{"compound": "AgThAsO", "space_group": "Cmme", "method": "r2SCAN meta-GGA", "ΔHf [eV/atom]": -1.98}
{"compound": "MnO5S", "space_group": "C2/c", "method": "r2SCAN+U+rVV10", "magnetic moment [μB/atom]": 0.00}
{"compound": "Sn2Ca3As2Se2", "space_group": "P-3m1", "method": "HSE06 hybrid DFT", "computed direct band gap [eV]": 0.59, "bandgap calculated with spin–orbit coupling (SOC) [eV]": 0.46}
{"compound": "Ti5La4Pb4Tl2O21", "space_group": "P4/m", "method": "r2SCAN meta-GGA", "ΔHf [eV/atom]": -2.69}
{"compound": "CsCl-type ReTi (211) surface", "method": "DFT (PBEsol)", "γ_surf [J/m2]": 3.23}
{"compound": "HgCu2GeTeSe3", "space_group": "Cm", "system": "H at an interstitial site (H_i)", "method": "the study of a defect (r2SCAN+rVV10, against HSE06's band edges)", "defect formation enthalpy at mid-gap EF under the growth conditions most favourable to the defect [eV]": 1.39}
{"compound": "VLi4Rb2SbS8", "space_group": "P-42m", "method": "r2SCAN+rVV10", "D_calc [g/cm3]": 2.74, "decomposition energy (negative if stable) [meV atom⁻¹]": 40, "E_coh per atom [eV/atom]": 3.67}
{"compound": "Be3Tc", "space_group": "P6_3/mmc", "method": "r2SCAN meta-GGA", "ΔHf [eV/atom]": -0.21}
{"compound": "SnAc2O", "space_group": "Cmcm", "method": "r2SCAN meta-GGA", "B0 [GPa]": 59}
{"compound": "InBeI3", "space_group": "Pmma", "method": "r2SCAN+rVV10", "D_calc [g/cm3]": 4.87, "decomposition energy (negative if stable) [meV atom⁻¹]": 47, "E_coh per atom [eV/atom]": 2.73}
{"compound": "AuPt3Ti3ScGe4", "space_group": "Pmm2", "method": "r2SCAN meta-GGA", "computed bandgap energy [eV]": 0.88}
{"compound": "γ-Ca2SiO4", "space_group": "Pnma", "system": "site: Ca1", "method": "r2SCAN+U ΔSCF, scaled to measurement", "est. first 4f-to-5d transition energy of Ce(III) in absorption [eV]": 2.63}
{"compound": "Fe5MnSi4", "space_group": "R-3m", "method": "r2SCAN meta-GGA", "B0 [GPa]": 245}
{"compound": "AlHf3C2", "space_group": "P-3m1", "method": "DFT-LDA", "ΔHf [eV/atom]": -0.84}
{"compound": "Cd2TiGeO6", "space_group": "P21/c", "method": "r2SCAN meta-GGA", "B0 [GPa]": 213}
{"compound": "Sc3B3NH", "space_group": "R-3m", "method": "r2SCAN meta-GGA", "volume [Å3/atom]": 10.1}